Computed values

[r2SCAN] Zn2SiO4 (I-42d), Se substituting for Si, 1 in 6: substitution energy = 9.30 eV